Formula  Symmetry  Case  Theory  Remark  Result
Ti4WCu3  P4/mmm  -  HSE06  -  net magnetization 0.4 μB/atom
SrMnCoP2  I-4m2  -  PBEsol  -  lowest ω_opt(Γ) (< 0 if imaginary) 124.4 cm-1
Mg3ZnZr4Bi4  I4mm  -  r2SCAN+SOC  -  average DOS within approximately ±0.4 eV of the Fermi level 0.449 states/eV per atom
Ag3CuAu2Sn2  Amm2  -  PBEsol  -  average DOS within approximately ±0.2 eV of the Fermi level 0.268 states/eV per atom; G_H 21.55 GPa; Hill Young's modulus E_H 60.66 GPa; VRH Poisson's ratio 0.408; v_L (polycrystal) 3.396 km s⁻¹; v_t (polycrystal) 1.341 km s⁻¹
LaAuGa6  P4/mmm  +1% biaxial strain parallel to (100)  r2SCAN  -  c lattice constant 7.787 Å; mass per unit volume 7.895 g/cc; average nearest-neighbour interatomic distance 2.660 Å; minimum distance from Au to its nearest neighbors 2.630 Å; longest Au bond length in the first coordination shell 2.658 Å; lattice strain Δd/d_0 of the (100) planes -1.230 %
LuB2C2  I4/mcm  -  HSE06  -  heat of formation -0.4 eV atom⁻¹
Be2Cd3STe4  Imm2  2 GPa  PBEsol  without LO-TO splitting  maximum zone-center phonon frequency (no LO-TO splitting) 552 cm-1
In2AlN3  P3m1  -1% biaxial strain parallel to (0001)  r2SCAN  -  lowest ω_opt(Γ) (< 0 if imaginary) 70.47 cm-1; orientation-averaged phonon thermal conductivity at 300 K 60.91 W/m·K; basal-plane (⊥ c) lattice thermal conductivity at T = 300 K 68.90 W/m·K; lattice thermal conductivity parallel to c (300 K) 44.94 W/m·K; Tr(κ_L)/3 at 300 K with zero isotopic mass variance 61.38 W/m·K
AgBS2  I-42d  -3% biaxial strain parallel to (001)  PBEsol  -  cell volume per atom 15 Å^3/atom
PdAl2  Fm-3m  +3.6% biaxial strain parallel to (001)  PET-MAD-S 1.6 (machine-learned potential)  -  cell volume per atom 18 Å^3/atom
Ta3Mg  P4/mmm  -  PET-OMAD-S (machine-learned potential)  -  heat of formation 0.2 eV atom⁻¹
DyMn2O6  P-31m  -  r2SCAN  -  calculated smallest direct gap 0.293 eV
WMoRuCo  Pmm2  -  PBEsol  -  average DOS within approximately ±0.2 eV of the Fermi level 1.038 states/eV per atom; average Fermi velocity 3.580 10⁵ m/s; G_H 112.5 GPa; Hill Young's modulus E_H 300.2 GPa; polarization-averaged intraband plasma energy 5.909 eV; orientation-averaged ρλ product 6.582 10⁻¹⁶ Ω m²
TiTaAl4  Amm2  -  SevenNet-l3i5 (machine-learned potential)  -  bulk modulus B 126 GPa
Rb2PdTe2  Immm  -  HSE06  -  calculated smallest direct gap 2.028 eV
HgZn2CdSSe3  Cm  -0.75% biaxial strain in the (001) plane  r2SCAN  -  cell volume per atom 25 Å^3/atom
In7P6Sb  R3m  +1.5% [1-100]/[11-20] shear strain  HSE06  -  ΔE vs. the undeformed cell 0.714 meV per atom; shear stress 0.563 GPa
TaPt  Pmma  -  PBEsol  without LO-TO splitting  maximum zone-center phonon frequency (no LO-TO splitting) 181 cm-1
SiGe  P-6m2  (0001)-plane biaxial strain: +1%, cell clamped out of plane  PBEsol  -  ΔE vs. the undeformed cell 2.713 meV per atom; mean in-plane stress (negative in compression) 2.021 GPa
CaSnO3  R-3  +1% biaxial strain parallel to (0001)  PBEsol  -  lowest ω_opt(Γ) (< 0 if imaginary) 150.5 cm-1; mean high-frequency relative permittivity 3.965; mean long-wavelength refractive index 1.991; n_e − n_o -0.110
LuScIn2N4  P2/m  -  DSH  -  calculated energy band gap 2.8 eV
YZn2Si  Amm2  -  LDA  doubtful: it includes the strain energy of another functional's geometry  heat of formation -0.4 eV atom⁻¹
Sc2PbS4  R-3m  -  LDA  -  calculated energy band gap 0.0 eV
MnCoPtNi  Pmmm  -0.75% biaxial strain parallel to (001)  PBEsol  -  cell volume per atom 12 Å^3/atom